Simulation summary

With SevenNet-l3i5 (machine-learned potential), we obtain for ZnPb2Se3 (P-3m1) an elastic stiffness constant C11 of 45.49 GPa, an elastic stiffness constant C12 of 69.42 GPa, an elastic stiffness constant C13 of 42.90 GPa, an elastic stiffness constant C33 of 90.92 GPa and an elastic stiffness constant C44 of 11.97 GPa.

Calculations on rubidium hafnium chloride (Rb₂HfCl₆) (P3̄m1) with PET-OMat-S (machine-learned potential) yield an elastic stiffness constant C11 of 24.40 GPa, an elastic stiffness constant C12 of 8.49 GPa, an elastic stiffness constant C13 of 3.00 GPa, an elastic stiffness constant C33 of 12.43 GPa and an elastic stiffness constant C44 of 0.00 GPa.

Calculations on the Zr-Ir-Al compound ZrIrAl (P6₃/mmc) with GGA-PBEsol (remark: doubtful: the cell is unstable against strain in DFT) yield an elastic stiffness constant C11 of 165.1 GPa, an elastic stiffness constant C12 of 266.6 GPa, an elastic stiffness constant C13 of 102.5 GPa, an elastic stiffness constant C33 of 284.4 GPa and an elastic stiffness constant C44 of 30.26 GPa.

With PET-MAD-S 1.6 (machine-learned potential), we obtain for the Y-Au-Mg compound YAu₂Mg₂ (I4/mmm) an elastic stiffness constant C11 of 72.88 GPa, an elastic stiffness constant C12 of 80.04 GPa, an elastic stiffness constant C13 of 67.65 GPa, an elastic stiffness constant C33 of 134.7 GPa and an elastic stiffness constant C44 of 25.72 GPa.